Computed values

r²SCAN+rVV10 run on TaTe4 (P4/ncc) finished: minimum tantalum–tellurium bond distance d_min = 2.80 Å
r²SCAN+rVV10 run on C₈H₅CuN₇O₂ (P1̄, no. 2) finished: minimum carbon–hydrogen bond distance d_min = 1.08 Å, NN N–N separation = 1.14 Å, minimum carbon–oxygen bond distance d_min = 1.26 Å, minimum carbon–nitrogen bond distance d_min = 1.31 Å, NN C–C separation = 1.38 Å, minimum copper–oxygen bond distance d_min = 1.94 Å
r²SCAN run on Be₂SeS (I4̄2d, no. 122) finished: minimum beryllium–sulfur bond distance d_min = 2.12 Å, minimum beryllium–selenium bond distance d_min = 2.22 Å
r²SCAN run on Ra₂B₅O₉I (Pnn2, no. 34) finished: minimum boron–oxygen bond distance d_min = 1.36 Å, minimum radium–oxygen bond distance d_min = 2.69 Å, minimum oxygen–iodine bond distance d_min = 3.18 Å, minimum radium–iodine bond distance d_min = 3.36 Å
r²SCAN run on Ba₂Au₃ intermetallic (Cmcm, no. 63) finished: NN Au–Au separation = 2.78 Å, minimum barium–gold bond distance d_min = 3.30 Å
r²SCAN+rVV10 run on cesium lead plutonium sulfide CsPbPuS₃ (P2₁/m, no. 11) finished: minimum lead–sulfur bond distance d_min = 2.70 Å, minimum plutonium–sulfur bond distance d_min = 2.79 Å, minimum cesium–sulfur bond distance d_min = 3.34 Å
r²SCAN run on Ba8In8O19 (Cm) finished: minimum indium–oxygen bond distance d_min = 2.04 Å, minimum barium–oxygen bond distance d_min = 2.64 Å
r²SCAN run on technetium phosphide TcP₃ (Pnma, no. 62) finished: NN P–P separation = 2.21 Å, minimum technetium–phosphorus bond distance d_min = 2.35 Å
r²SCAN+U run on β-ferrous sulfate finished: minimum sulfur–oxygen bond distance d_min = 1.47 Å, minimum iron–oxygen bond distance d_min = 2.02 Å
r²SCAN+U run on Gd2V2O7 (Fd-3m) finished: minimum vanadium–oxygen bond distance d_min = 1.95 Å, minimum gadolinium–oxygen bond distance d_min = 2.18 Å
r²SCAN+rVV10 run on C₄H₂N₅NaO (P2₁/c, no. 14) finished: minimum oxygen–hydrogen bond distance d_min = 0.98 Å, minimum carbon–nitrogen bond distance d_min = 1.16 Å, NN N–N separation = 1.32 Å, minimum sodium–oxygen bond distance d_min = 2.31 Å
r²SCAN run on Ta₂O₅ (tantalum pentoxide) (C2, no. 5) finished: minimum tantalum–oxygen bond distance d_min = 1.89 Å
r²SCAN+rVV10 run on cobalt palladium telluride CoPd₂Te₆ (C2/m, no. 12) finished: minimum cobalt–tellurium bond distance d_min = 2.54 Å, minimum palladium–tellurium bond distance d_min = 2.69 Å
r²SCAN run on Ti₃MnFe₂ intermetallic (P4/mmm, no. 123) finished: minimum titanium–iron bond distance d_min = 2.55 Å, minimum titanium–manganese bond distance d_min = 2.57 Å
r²SCAN+rVV10 run on C₁₂H₁₀N₂O₄SZn (C2/c, no. 15) finished: minimum hydrogen–carbon bond distance d_min = 1.08 Å, minimum nitrogen–carbon bond distance d_min = 1.34 Å, NN C–C separation = 1.35 Å, minimum oxygen–sulfur bond distance d_min = 1.46 Å, minimum zinc–oxygen bond distance d_min = 1.94 Å
r²SCAN run on terbium holmium sulfide TbHo₃S₆ (P2₁/m, no. 11) finished: minimum holmium–sulfur bond distance d_min = 2.64 Å, minimum terbium–sulfur bond distance d_min = 2.81 Å
r²SCAN run on BaAg₅In intermetallic (Pnma, no. 62) finished: NN Ag–Ag separation = 2.82 Å, minimum silver–indium bond distance d_min = 2.84 Å, minimum barium–silver bond distance d_min = 3.31 Å
r²SCAN run on iron cobalt arsenide FeCoAs (P6̄2m, no. 189) finished: minimum cobalt–arsenic bond distance d_min = 2.28 Å, minimum iron–arsenic bond distance d_min = 2.43 Å
r²SCAN run on barium iridium oxide BaIr₂O₆ (P3̄1m, no. 162) finished: minimum iridium–oxygen bond distance d_min = 1.95 Å, minimum barium–oxygen bond distance d_min = 2.70 Å
r²SCAN run on ZrFeSi (Pnma) finished: minimum iron–silicon bond distance d_min = 2.41 Å, minimum zirconium–silicon bond distance d_min = 2.71 Å
r²SCAN run on tetragonal scheelite BiVO4 (I41/a) finished: minimum vanadium–oxygen bond distance d_min = 1.72 Å, minimum bismuth–oxygen bond distance d_min = 2.43 Å
r²SCAN run on gadolinium bismuth oxide GdBiO₃ (Cm, no. 8) finished: minimum bismuth–oxygen bond distance d_min = 2.10 Å, minimum gadolinium–oxygen bond distance d_min = 2.24 Å
r²SCAN run on tetragonal double perovskite Sr₂GaSbO₆ finished: minimum gallium–oxygen bond distance d_min = 1.98 Å, minimum antimony–oxygen bond distance d_min = 1.98 Å, minimum strontium–oxygen bond distance d_min = 2.61 Å
r²SCAN+rVV10 run on PdTeO₃ (C2/m, no. 12) finished: minimum tellurium–oxygen bond distance d_min = 1.87 Å, minimum palladium–oxygen bond distance d_min = 2.01 Å